Calculations on LiPa2Pt3 (#12) with r²SCAN yield a distance between the nearest lithium and platinum atoms of 2.64 Å and a distance between the nearest protactinium and platinum atoms of 2.87 Å.
Calculations on PdIn (P213) with r²SCAN yield a Drude plasma frequency of 5.38 eV, an rms band velocity at the Fermi level of 7.86 ×10⁵ m/s and a ρλ of 14.0 ×10⁻¹⁶ Ω m².
Calculations on NiPtP (#11) with r²SCAN yield a Ni 3d projected DOS at the Fermi level (states/eV per Ni atom) of 0.45, a Pt 5d projected DOS at the Fermi level (states/eV per Pt atom) of 0.31 and a P 3p projected DOS at the Fermi level (states/eV per P atom) of 0.28.
Calculations on Co2RuIr2 (#12) with r²SCAN yield a heat of formation of 0.09 eV atom⁻¹.
Calculations on Sc6GaAs2 (P-62m) with r²SCAN yield a DOS at E_F of 0.52 per eV per atom.
Calculations on MgTiPd2Cu2Al2 (#115) with r²SCAN yield a modulus of rigidity (G) of 53.0 GPa, a Young's modulus of 140 GPa, a Poisson's ratio ν of 0.32, a ρ of 6.72 g/cc, an inverse volume compressibility of 134 GPa and a universal anisotropy factor A_U of 1.7.
Calculations on CsK2NpCl6 (#14) with r2SCAN+U yield a heat of formation of -2.32 eV atom⁻¹.
With r²SCAN, we obtain for La3Mg3Pt2In (P-62m) a mean La Bader volume of 24.1 Å3, a mean Mg Bader volume of 8.7 Å3, a mean Pt Bader volume of 38.4 Å3 and a mean In Bader volume of 48.0 Å3.
With r2SCAN+U shifted to the HSE06 gap, we obtain for SrCa2VF8 (#10) a refractive index at 589 nm in a direction 43° from the a axis of 1.50, a 589 nm refractive index for polarization 47° off the c-axis of 1.51 and a n_b(589 nm) of 1.51.
With r2SCAN+U, we obtain for PbNiSi2O6 (#15) a magnitude of the spin contribution to the nickel magnetic moment in the presence of SOC of 1.73 Bohr magnetons.
Calculations on MgHf2Zn2 (#127) with r²SCAN yield a Drude plasma frequency of 2.95 eV, an rms band velocity at the Fermi level of 2.98 ×10⁵ m/s, a ρλ of 18.9 ×10⁻¹⁶ Ω m², a ħω_p,min of 2.85 eV, a maximum plasma frequency of 3.12 eV and a ρλ along the most favorable axis of 18.9 ×10⁻¹⁶ Ω m².
Calculations on Cu3AsSe4 (#215) with r²SCAN yield a real part of the relative permittivity at 633 nm of 5.0 and an ε″(633 nm) of 7.6.